Computed values

compound  space group  case  functional  remark  result
VW  R$\bar{3}$m, no. 166  superlattice, 4/4 stacking  MN15-L  -  density of electronic states g(E) within roughly 0.4 eV on either side of the Fermi level 0.855 states/eV per atom
W$_{2}$Mo$_{4}$CoRu$_{3}$  Amm2, no. 38  -  r2SCAN  -  density of electronic states g(E) within roughly 0.4 eV on either side of the Fermi level 0.742 states/eV per atom; spin polarization around the Fermi energy -17.61 %; Γ-point frequency of the computational cell's topmost phonon branch 255.1 cm^-1; largest on-site spin moment 1.929 μ_B
Ga7NSb6  I-4m2  on the lattice of Ga7NAs6  HSE06  -  density of electronic states g(E) within roughly 0.4 eV on either side of the Fermi level 0.054 states/eV per atom
In$_{7}$N$_{3}$As$_{3}$Sb  Imm2, no. 44  -0.8% [001] uniaxial strain  PBEsol  -  density of electronic states g(E) within roughly 0.4 eV on either side of the Fermi level 0.162 states/eV per atom; ΔE vs. the undeformed cell 0.140 meV/atom; uniaxial stress (+ tensile, − compressive) -0.284 GPa
TaPd  P4/nmm, no. 129  -  PBEsol  -  density of electronic states g(E) within roughly 0.4 eV on either side of the Fermi level 0.613 states/eV per atom
Ba2N2Cl  C2/c  -  PBEsol  -  density of electronic states g(E) within roughly 0.4 eV on either side of the Fermi level 0.390 states/eV per atom; VRH shear modulus G 21.39 GPa; E$_{Hill}$ 55.08 GPa; Γ-point frequency of the computational cell's topmost phonon branch 1318 cm^-1; Poisson's ratio (Hill) 0.288; v$_{L}$ (polycrystal) 3.802 km s⁻¹
ScGa$_{3}$Se$_{4}$Te$_{2}$  C2, no. 5  -  HSE06  -  density of electronic states g(E) within roughly 0.4 eV on either side of the Fermi level 0.193 states/eV per atom
MnNi$_{2}$CuN  P4/mmm, no. 123  -  LDA  not the ground state  density of electronic states g(E) within roughly 0.4 eV on either side of the Fermi level 0.821 states/eV per atom; spin polarization around the Fermi energy -16.07 %; largest on-site spin moment 2.967 μ_B